First-principles data

MgLu3O (space group Pm-3m) (+3% biaxial strain in the (111) plane, other dimensions held) was studied in PET-OMAD-S (machine-learned potential) (remark: without LO-TO splitting), where its highest optical phonon frequency at Γ equals 306 1/cm.